Simulation summary

| Compound | Symmetry | Theory | Result |
|---|---|---|---|
| Ti₅Rh | P4/mmm | WC | density of states within about 0.2 eV of the Fermi level 1.294 states/eV per atom |
| Pd2PtCu | P4/mmm | PBEsol | density of states within about 0.2 eV of the Fermi level 1.550 states/eV per atom; mean Fermi velocity 2.659 10⁵ m/s; shear modulus (Hill average) 63.23 GPa; Young's modulus (Hill average) 172.7 GPa; elastic constant C11 335.8 GPa; elastic constant C12 130.7 GPa |
| Nb₂SnS₃Se₃ | P3m1 | optB88-vdW | density of states within about 0.2 eV of the Fermi level 0.500 states/eV per atom |
| Co₃SiAl₂ | P4/mmm | HSE12 | density of states within about 0.2 eV of the Fermi level 0.248 states/eV per atom; spin polarisation near the Fermi level -7.83 %; largest spin moment on one atom 1.124 μB |